dangling bond of Si3≡C• type near the SiO₂ interface with both polar faces of 4H-SiC (model 4), 0.8 Å into the 4H-SiC from interface 2, the C face, (000-1), of 4H-SiC against SiO2, total charge 0, reaction: C• + H2 → C-H + H | r²SCAN+rVV10 (remark: one path at one site in one model; the same calculation in HSE06 missed its lab check) | forward reaction barrier 0.61 eV | reverse reaction barrier 0.56 eV | total-energy change from initial to final state 0.05 eV
adsorbate-free W(110) against non-crystalline Si₃N₄ with 4.3 NH₂ and 4.3 NH per square nanometre, initial uptake of Mo(C6H6)2 after the inhibitor aniline (100 Pa; a full layer wherever it stays), precursor gas at 10 Pa | transition-state theory on r²SCAN+rVV10 (no better than guessing on published processes) (remark: this method missed its lab check on sticking probabilities; first steps on ideal surfaces, not a film's selectivity; one patch of a glass that a learned potential made; the limits are for a further step that takes 1 s or no time; the slab has a lower form; this approach missed its lab check on selectivity; uptake on Si3N4 may be too low; uptake on W(110) is rough) | log10 uptake-rate ratio, W(110) over Si₃N₄, at 150 °C (lower bound) 11.0 | log10 uptake-rate ratio, W(110) over Si₃N₄, at 250 °C (lower bound) 9.0 | log10 uptake-rate ratio, W(110) over Si₃N₄, at 350 °C (lower bound) 7.6 | maximum log10 ratio of uptake rates, W(110) over Si₃N₄, at 150 °C (upper bound) 14.7 | maximum log10 ratio of uptake rates, W(110) over Si₃N₄, at 250 °C (upper bound) 11.8 | maximum log10 ratio of uptake rates, W(110) over Si₃N₄, at 350 °C (upper bound) 9.9
In-Ga-Zn oxide (amorphous, 5:1:3 metal atomic ratio), O atom (bonded to 4 Zn at 1.94 to 2.03 Å), sample 3, generated by quenching, no defect introduced | LAK on r²SCAN geometries (remark: such values missed their lab check; a learned potential made the glass) | ¹⁷O QCC (C_Q) 3.04 MHz
clean (0001) surface of cobalt, reaction Ru(EtCp)2 → C14H17Ru* + H* (by C-H scission; Ru(EtCp)2 = bis(ethylcyclopentadienyl)ruthenium) at a full inhibitor layer of butanethiol (bound by BuSH → C4H9S* + ½ H2; 6.1 per nm²), supercell area of 1.47 nm² | r²SCAN+rVV10 (remark: not checked against measurements; a surface atom is drawn up, over an unknown barrier; from a constrained structure, not a true saddle) | apparent activation energy relative to the separated reactants 4.35 eV | transition-state energy relative to the adsorbed state 4.86 eV | increase in TS energy caused by the inhibitor, relative to the uninhibited surface, each at its best site 4.97 eV
baddeleyite (ZrO₂), interstitial H atom, spin-polarized, total moment 1 μB at charge state 0 and 0 μB at charge state -1, not the lowest-energy structure but a metastable one at charge state 0 | HSE06 (remark: one charge is never the lowest (negative U); the host also self-traps holes; such barriers missed their lab check, and real ones can be far lower) | classical barrier for hole capture at charge state -1 (configuration-coordinate diagram) 0.30 eV | Marcus barrier for hole capture in charge state -1 0.09 eV
the reaction Ti(CH3CH(CH2)CH3)Cl3* → Ti(CH3C(CH2)CH3)Cl3* + H* on Al-terminated Al3Ti(110) | harmonic transition-state theory on rev-vdW-DF2 (remark: this method missed its lab check on barriers; further bonds break past the saddle) | lg(k_fwd/s⁻¹) at 200 °C 6.2 | lg(k_fwd/s⁻¹) at 300 °C 7.4 | lg(k_fwd/s⁻¹) at 400 °C 8.3 | log10 of the reverse rate constant in s⁻¹ at 300 °C, per site at unit coverages 10.6
Ni(EtCp)2 adsorbed on Ni/Si-terminated NiSi(111) | optB88-vdW//rev-vdW-DF2 (remark: the same calculation in rev-vdW-DF2 missed its lab check on binding energies) | ΔG_ads (harmonic approximation, 200 °C, 10 Pa) -0.58 eV | ΔG_ads (harmonic approximation, 300 °C, 10 Pa) -0.24 eV | ΔG_ads (harmonic approximation, 400 °C, 10 Pa) 0.09 eV
AlN held in the flat h-BN-type structure with 25% cation substitution by yttrium arranged as complete [0001] columns, no external stress, supercell composition Al₃₆Y₁₂N₄₈ | r²SCAN+rVV10 (remark: not checked against measurements) | lattice constant a 3.436 Å | lattice constant c 4.541 Å
reduced-density amorphous InGaZnO₄ (ρ = 5.24 g cm⁻³), Ga atom (with a share of the trapped electrons; neighbours O at 1.84, 1.87 and 1.99 Å; nearest metal Ga at 2.57 Å; 1.45 Å from the defect) at an O vacancy (charge 0; the missing O was bonded to 2 Ga and 1 Zn; nearest metals Ga at 1.4 Å, Ga at 1.6 Å, Zn at 2.2 Å, Ga at 3.3 Å and In at 3.3 Å) | r²SCAN ΔSCF (remark: not checked against measurements; a learned potential made the glass) | Ga 2p XPS binding energy shift vs. the mean over Ga atoms in the defect-free film -0.23 eV
an O vacancy with added 2 H near the interface of amorphous Al2O3 on amorphous InGaZn4O7, 5.2 Å into the amorphous Al2O3 from interface 1 | HSE06 (remark: one site in one model; a nearby site is lower; a lower state of another sort isn't counted; includes a wider rearrangement of the stack; a lower structure may be missing; the passivant doesn't stay bonded at the defect; an unsure charge correction; not checked against measurements) | E_b relative to 2 free H atoms (positive if bound), E_F at the VBM of a-InGaZn₄O₇ 9.30 eV | total energy gain from adding 2 free H atoms, with the Fermi level in the middle of the gap of amorphous InGaZn₄O₇ 6.83 eV
ZrCp(NMe2)3 adsorbed on a free sheet of graphene, intact molecule, surface coverage 0.77 nm^-2 | r²SCAN+rVV10 (remark: not checked against measurements) | adsorption energy E_ads (negative = exothermic) -0.71 eV
pristine (110) facet of Mo, ordered monolayer of the phosphonic acid C12H11O3P (R-PO(OH)2 → RPO3H* + ½ H2, R = biphenyl-4-yl), packing density 3.58 molecules/nm², 1 per supercell | BEEF-vdW on rev-vdW-DF2 geometries (remark: this kind of calculation missed its lab check; such changes were mostly too negative) | coating-induced work function change -1.74 eV
a-Si₃N₄ surface bearing 4.3 NH₂ groups and 4.3 NH groups per nm², bis(cyclopentadienyl)ruthenium adsorbed on a full inhibitor layer of acetylacetone (enol) (bound by Hacac + NH2* → C5H7O2* + NH3; 3.4 per nm²), less one molecule per cell,, 1.16 nm² slab cell, gas phase at 10 Pa | transition-state theory on HSE06-D3(BJ)//r²SCAN+rVV10 (remark: not checked against measurements; one patch of a glass that a learned potential made; the slab has a lower form; with estimated vibrations) | log10 of the equilibrium fractional coverage of the molecular (non-dissociated) precursor state at 250 °C, ignoring its reactions -6.1
clean Si(001)-2×1, band of the Si-Si stretch of SiH2 bonded to C and Si (mixed with the motion of the slab's own bonds; one mode per cell) at the reacting site after the step SiH3CH3(g) → SiH2CH3* + H* (at the two atoms of one dimer (bare Si and bare Si)), 2.4 nm² cell | PBEsol (remark: not checked against measurements; the product may have lower forms; rough, from few k-points) | in-plane IR intensity per cell (x + y) 0.1 km/mol
gaseous IrBr(CO)2, name: bromodicarbonyliridium | ωB97M-V without VV10//ωB97X-D3(BJ) | permanent dipole moment 1.23 D
diamond-cubic Ge [Fd-3m], Bi on Ge's site next to a vacancy of Ge, net spin 1 μB at charge 0 and 2 μB at charge -1 | HSE06 (remark: the spin is unsure; depends on the cell's size; such energies were too low in their lab check) | vertical transition energy for radiative electron capture, initial charge state 0 0.60 eV | vertical defect-to-conduction-band transition energy, initial charge -1 0.63 eV | photon energy of vertical emission on hole capture at charge -1, if radiative 0.16 eV | vertical photoionization energy for hole emission from charge state 0 0.19 eV
single Fe atom on free-standing graphene with a one-ring six-atom hole, as adsorbed, periodic sheet model with 66 atoms | r²SCAN+rVV10 | work function on the adatom side of the sheet 4.67 eV
α-cristobalite SiO2(101) with 4.9 single silanols per nm², C atom (in C2H6GaO; bonded to 2 H, C and Ga) of the adsorbed product of the step O-GaEt2* + H2O → O-GaEt(OH)* + C2H6 (earlier: GaEt3 binds at O-H and loses Et as C2H6), coverage 0.61 per nm² | r²SCAN+rVV10 (remark: the product may have lower forms) | interatomic distance between bonded C and H atoms 1.09 Å | C–C bond length 1.53 Å | interatomic distance between bonded C and Ga atoms 1.95 Å | vertical distance above the highest heavy atom of the adsorbate-free surface 2.2 Å
slab model of the orthorhombic Pca21 Hf₀.₅Zr₀.₅O₂ (011) surface (free-standing, 8 cation layers), polarized along c, alternating planes of hafnium and zirconium, ion pairs added at 1 per 37 Å², F⁻ on the positive face and H⁺ on the negative face | PBEsol on r²SCAN+rVV10 geometries (remark: not checked against measurements; rough, as the bare film leaves this phase) | ΔE per surface charge pair added by HF uptake, vs. the bare slab (negative if favorable) -1.440 eV
hydrogen–zirconium neutral-atom pair in isolation, state: lowest found, energy reference: free atoms | scalar-relativistic Hartree-Fock (remark: not checked against measurements) | pair potential V(r) at r = 0.6 Å 66.29 eV | pair potential V(r) at r = 0.7 Å 40.00 eV | pair potential V(r) at r = 0.8 Å 24.77 eV | pair potential V(r) at r = 0.9 Å 15.58 eV | pair potential V(r) at r = 1 Å 9.773 eV | pair potential V(r) at r = 1.1 Å 5.939 eV
cubic MgO (110) slab model (rock salt, Fm-3m, 10 cation layers, no substrate), 2×2 cell, with 1 × (3 O replaced by 2 N) on each face per 50 Å² cell | r²SCAN+rVV10 (remark: not checked against measurements) | effective coordination number (ECoN) of cation layer 1, counted from the surface (average of the two surfaces) 3.4 | effective coordination number (ECoN) of cation layer 2, counted from the surface (average of the two surfaces) 5.1 | effective coordination number (ECoN) of cation layer 3, counted from the surface (average of the two surfaces) 5.9 | effective coordination number (ECoN) of cation layer 4, counted from the surface (average of the two surfaces) 6.0 | effective coordination number (ECoN) of cation layer 5, counted from the surface (average of the two surfaces) 6.0
anatase TiO₂ [#141], Ta dopant on a Ti site | r²SCAN with HSE06 band edges + a hydrogenic model with r²SCAN's band mass (remark: spin-orbit coupling matters here, and is left out; less sure for a partly filled d or f shell; the host's gap is unsure; this method missed its lab check) | E(+/0) - E_VBM 3.63 eV | E_CBM - E(+/0) 0.00 eV
D022 Pd₃Ta | TASK (remark: not checked against measurements) | a-axis ρ₀λ figure of merit in the constant-mean-free-path approximation 13.6 ×10⁻¹⁶ Ω m² | (ρ₀λ)_c, constant mean free path 18.6 ×10⁻¹⁶ Ω m² | (ρ₀λ)_avg, average over transport directions, constant mean free path 14.9 ×10⁻¹⁶ Ω m²
the gas-phase reaction [Ga(NMe2)3]2 → 2 Ga(NMe2)3 | ωB97M-V//PBE0-D3(BJ) (remark: not checked against measurements) | heat of dissociation at 298 K 164.9 kJ/mol | reaction Gibbs free energy at 298 K and 1 bar 100 kJ/mol | reaction Gibbs free energy at 500 K and 1 bar 56 kJ/mol | reaction Gibbs free energy at 700 K and 1 bar 15 kJ/mol
[In(C₂H₃N₃)(OH)(H₂O)₄]²⁺(aq), octahedral, singlet, ligand bound by 1 ring N, protonated at ring N; ligand, in any protonation state: 1,2,4-triazole | ωB97M-V/SMD//B3LYP-D4 with no outer waters | energy of the highest occupied molecular orbital -10.858 eV | LUMO energy (may be a diffuse state) 0.059 eV | solvation energy ΔE_solv in implicit solvent -884.8 kJ/mol | dipole moment about the center of mass 7.40 D
substitutional N at the O site in a-InGaZnO with In:Ga:Zn = 4:1:1, in place of an O atom that had three In nearest neighbors at 2.07, 2.10 and 2.23 Å | HSE06 (relaxed in HSE06) (remark: a learned potential made the glass; not checked against measurements, and a related check on crystals missed; the RPA puts such levels lower in energy; one site in one model) | E_CBM - E(+/−) 0.12 eV
NiSi2 [Fm-3m], S on Si's site | RPBE (remark: not checked against measurements) | relaxation volume 3.6 Å³ | biaxial strain coefficient of the formation energy, (001) plane, tensile strain positive -18 meV/% | ∂E_form/∂ε for [100] uniaxial loading with free lateral relaxation, tensile strain positive -5 meV/%
reaction Al(Cp)* → Al* + (Cp)* on Al-terminated θ-CuAl2(001) precovered with 10.9 Al per nm², A = 1.46 nm² | rev-vdW-DF2 (remark: this method missed its lab check on clean surfaces' barriers; an adsorbed state may be short-lived) | reverse barrier referenced to the products adsorbed separately 0.72 eV
gas-phase dissociative electron attachment e⁻ + Hf(EtCp)(NMe2)3 → Hf(EtCp)(NMe2)2⁻ + NMe2 | ωB97M-V//ωB97X-D3(BJ) (remark: not checked against measurements) | E_th (thermochemical, 0 K) 3.88 eV
slab model of the orthorhombic Pca21 HfO₂ (111) surface (free-standing, 5 cation layers), unpassivated film, in-plane lattice biaxially strained by -3%, c is the polar axis, surface names follow its pre-relaxation polarization | r²SCAN+rVV10 (remark: not checked against measurements; the film left that phase as it relaxed, and what it became depends on the search) | excess stress per surface in the direction of the 6.89 Å cell edge (positive values tensile) 9.18 N/m | excess stress per surface transverse to the 6.89 Å cell edge (positive values tensile) 14.05 N/m | excess shear stress abs(σ_12) per slab surface (axis 1 along the 6.89 Å lattice vector) 0.71 N/m
wurtzite AlN alloyed with B at 16.7% of cation sites, with B filling contiguous (0001) planes in turn, variable-cell relaxation to zero stress, Al₄₀B₈N₄₈ supercell, single-domain state | LDA (remark: not checked against measurements) | piezoelectric tensor component e33 1.74 C/m2 | piezoelectric tensor component e31 -0.44 C/m2 | piezoelectric tensor component e15 -0.38 C/m2 | effective thin-film piezoelectric coefficient e31,f -0.96 C/m2
Gd,F-codoped polar orthorhombic ZrO₂ (Pca2₁) with Gd on 3.12% of cation sites and F on 1.56% of anion sites, 0 GPa, Zr₃₁GdO₆₃F quasirandom supercell, single configuration, single domain, 1-axis on the long axis, 3-axis on the polarization vector as defined from cubic fluorite | r2SCAN (remark: not checked against measurements) | elastic tensor component C44 84 GPa | elastic tensor component C55 81 GPa | elastic tensor component C66 117 GPa